DFT results

At the r2SCAN+rVV10 level, BaLaNiO4 (space group I4mm) shows a volume of 13.6 Å³ per atom.
According to DFT (PBE), K4MgSb2 (space group R-3m) has a volume of 46.5 Å³ per atom.
According to DFT (PBE), YB2C2 (space group Pbam) has a volume of 10.6 Å³ per atom.
At the r2SCAN+U level, MgNiFeO4 (space group Imma) shows a largest atomic moment of 3.46 μB, a magnetisation of 0.32 T, a size of the spin polarisation at Fermi level of 100 % and a lead of parallel spins over the best other order of -52.4 meV per magnetic atom.
At the r2SCAN meta-GGA level, Li2CuF5 (space group C2/c) shows a largest atomic moment of 1.19 μB, a magnetisation of 0.00 T and a lead of parallel spins over the best other order of -45 meV per magnetic atom.
At the r2SCAN meta-GGA level, Hf3B4As (space group P-6m2) shows a bulk modulus of 215 GPa.
At the r2SCAN meta-GGA level, BaRuSbF (space group P4/nmm) shows a computed band gap of 0.00 eV.
At the r2SCAN meta-GGA level, MnTlAs (space group I4/mmm) shows a density of 6.72 g/cm³, an energy above competing phases of 19 meV/atom, a cohesive energy of 3.02 eV/atom and a states at Fermi level of 0.02 per eV per atom.
According to r2SCAN meta-GGA, wurtzite GaAs (space group P6_3mc) has an energy of formation of -0.44 eV per atom. In the lab, GaAs (F-43m) shows a formation enthalpy of -71 kJ/mol (298 K).
According to r2SCAN meta-GGA, Y3Pd2Zn2Si4 (space group C2/m) has an energy of formation of -0.85 eV per atom.
According to r2SCAN meta-GGA, RbBiF6 (space group R-3) has a volume of 26.3 Å³ per atom.
At the r2SCAN+rVV10 level, Al(SeO3)Br·6H2O (space group R3) shows a density of 2.55 g/cm³, an energy above competing phases of 37 meV/atom and a cohesive energy of 3.78 eV/atom.
At the r2SCAN+rVV10 level, ordered CuI0.25Br0.75 (space group P-43m) shows a net moment of 0.00 μB per atom.
According to r2SCAN meta-GGA, Eu2RuN2H2 (space group I4/mmm) has a net moment of 1.62 μB per atom.
According to r2SCAN+rVV10, La2NiSb (space group Pnma) has an energy of formation of -0.91 eV per atom.
At the HSE06+D3 level, Li4NbSe2Cl3 (space group R3m) shows a computed band gap of 1.82 eV.